DFT results

Compound; System; Functional; Remark; Excess s-electron population in the atomic sphere over that of the same atom in the absence of the defect
InGaZnO₄ quenched into the amorphous state at 3 K ps⁻¹; "Zn atom (with a share of the trapped electrons; neighbours O at 1.97, 2.04 and 2.16 Å; nearest metal Ga at 2.49 Å; 1.88 Å from the defect) at an O vacancy (charge 0; the missing O was bonded to 1 In, 1 Ga and 2 Zn; nearest metals Ga at 1.6 Å, Zn at 1.9 Å, Zn at 2.5 Å, In at 2.5 Å and Ga at 3.5 Å)"; r2SCAN; a learned potential made the glass; 0.08